HSE12 predicts that the (10-10) surface of LaAg2Sn [P63/mmc] (12.4 Å film) has a workfunction of 3.1 eV.
GGA-PBEsol gives Ta replacing Mo (TaMo) in a sheet of MgTeMoO$_{6}$ (1 of 4 replaced) (remark: doubtful: the cell isn't fully relaxed) a workfunction of 7.7 eV.
GGA-PBEsol gives the (110) surface of HfNbMn2 [Fm-3m] (4.3 Å film) a workfunction of 4.1 eV.
HSE06 hybrid DFT predicts that Zr$_{4}$NiGa(1 0 1) surface [P4/mcc] (8.2 Å thick) has a workfunction of 3.5 eV.
HSE06 hybrid DFT predicts that CsCl-type VRu(1 1 0) surface (16.8 Å thick) has a workfunction of 4.6 eV.
r2SCAN+D3(BJ)+SOC predicts that SrLa$_{4}$(1 1 0) surface [I4/mmm] (7.8 Å thick) has a workfunction of 2.7 eV.
GGA-PBEsol gives VRuRhZn(1 1 0) surface [F$\bar{4}$3m] (8.4 Å thick) a workfunction of 4.8 eV.
HSE06 hybrid DFT gives SrIn$_{2}$Bi(1 0 0) surface [Pmmn] (7.3 Å thick) (remark: doubtful) a workfunction of 2.6 eV.
HSE03 gives Mg$_{3}$Zr$_{4}$(0001) surface [P6$_{3}$/m] (5.0 Å thick) a workfunction of 3.8 eV.
TASK predicts that a (11$\bar{2}$0)-oriented slab of KPtF$_{6}$ (thickness ≈ 7 Å, Cl substituted for the outermost F) has a workfunction of 7.4 eV.
GGA-PBEsol gives LaPt$_{4}$Zn$_{2}$Al(10$\bar{1}$0) surface [R$\bar{3}$m] (6.2 Å thick) a workfunction of 4.2 eV.
HSE06 hybrid DFT predicts that Ti$_{7}$Ni$_{6}$(10$\bar{1}$1) surface [R$\bar{3}$m] (12.3 Å thick) has a workfunction of 3.9 eV.
TASK predicts that SrSi2-type BaSi$_{2}$(0 0 1) surface (8.3 Å thick) has a workfunction of 2.8 eV.
HSE06 hybrid DFT predicts that RuNi$_{2}$Cu$_{2}$(11$\bar{2}$0) surface [R$\bar{3}$m] (6.4 Å thick) (remark: doubtful) has a workfunction of 4.3 eV.
r2SCAN meta-GGA predicts that AuO(1 1 0) surface [I4$_{1}$/a] (4.8 Å thick) has a workfunction of 6.3 eV.
HSE06 hybrid DFT predicts that pyrite-type GeN$_{2}$(1 1 0) surface (6.6 Å thick) (remark: doubtful) has a workfunction of 5.0 eV.
GGA-PBEsol predicts that the (100) surface of LaRhPdP2 [P4/nmm] (4.2 Å film) has a workfunction of 4.0 eV.
WC gives Mg$_{2}$Pd$_{3}$Zn(1 1 0) surface [P4/mmm] (4.2 Å thick) a workfunction of 4.1 eV.
HSE06 hybrid DFT predicts that the (11-20) surface of Sc2GeN [P63/mmc] (8.0 Å film) has a workfunction of 3.0 eV.
GGA-PBEsol gives Zr$_{3}$Fe$_{2}$Ir(1 1 0) surface [P4/mmm] (4.5 Å thick) a workfunction of 3.8 eV.
GGA-PBEsol predicts that Np$_{2}$Pd$_{2}$In(1 0 0) surface [P4/mbm] (7.5 Å thick) (remark: not the ground state) has a workfunction of 3.2 eV.
r2SCAN+SOC gives the (001) surface of Nb6Mo5Cu [Immm] (13.5 Å film) a workfunction of 4.7 eV.
r2SCAN meta-GGA predicts that Ti$_{2}$V$_{3}$Si$_{4}$(0 1 0) surface [P2$_{1}$/c] (9.6 Å thick) has a workfunction of 3.8 eV.
GGA-PBEsol predicts that Ta$_{5}$Ru$_{3}$(1 1 0) surface [P4/mmm] (6.7 Å thick) has a workfunction of 4.5 eV.
GGA-PBEsol predicts that the (110) surface of RhCu5 [P4/mmm] (5.5 Å film) has a workfunction of 4.8 eV.
DFT-LDA predicts that ZrPd$_{2}$In(1 1 0) surface [P4/mmm] (9.6 Å thick) has a workfunction of 4.3 eV.
r2SCAN meta-GGA predicts that the (10-10) surface of TiPo [P63/mmc] (12.9 Å film) has a workfunction of 3.9 eV.
r2SCAN+SOC gives the (110) surface of Y5Pd4Ga [P4/mmm] (9.8 Å film) a workfunction of 3.3 eV.
r2SCAN+D3(BJ) gives CaMgSb$_{2}$(1 0 0) surface [Pmmn] (10.9 Å thick) a workfunction of 4.1 eV.
GAM predicts that a (010)-oriented slab of ScHfAu$_{4}$ (t$_{film}$ ≈ 9 Å, surface ∥ parent {100}_tet, Ag replacing the outermost Au) has a workfunction of 3.7 eV.
HSE06 hybrid DFT predicts that the (101) surface of Ta3W4 [I4/mmm] (9.5 Å film) has a workfunction of 4.0 eV.
GGA-PBEsol gives LaIrSn(10$\bar{1}$0) surface [P$\bar{6}$2m] (12.9 Å thick) a workfunction of 2.9 eV.